Simulation summary

Q: What does DFT (PBEsol) give for randomly placed Cl atoms on Mo sites in Mo in Im-3m (6.0 per 100 lattice sites)?
A: The closest Cl···Cl contact is 2.68 Å, the minimum Cl–Mo nearest-neighbor distance is 2.30 Å and the closest Mo···Mo contact is 2.54 Å.

Task: estimate the rev-vdW-DF2 result for CH3C* → CH3* + C* on Si/Ti-terminated Ti5Si3(0001) (remark: not checked against measurements; the program warned about an electronic state; an adsorbed atom has sunk below the surface).
Answer: surface reaction energy ΔE, each adsorbate in its own cell -2.87 eV

Task: estimate the r2SCAN meta-GGA result for an O atom (bonded to 3 In and 1 Zn; 3.68 Å from the defect) at an O vacancy holding one H (charge +1; as H on metal; the missing O was bonded to 4 In; nearest metals In at 2.0 Å, In at 2.0 Å, In at 2.3 Å, In at 3.6 Å and In at 3.6 Å) in amorphous indium gallium zinc oxide with an atomic ratio of In:Ga:Zn = 5:1:3 (remark: such values missed their lab check; a learned potential made the glass).
Answer: ¹⁷O NMR quadrupolar coupling parameter C_Q 1.43 MHz and quadrupole asymmetry parameter η 0.20

Task: estimate the ωB97M-V//ωB97X-D3(BJ) result for the gas-phase dissociative electron attachment e⁻ + MoF5(hmds) → MoF5 + hmds⁻ (hmds: bis(trimethylsilyl)amido) (remark: not checked against measurements).
Answer: thermodynamic threshold (T = 0 K) -0.29 eV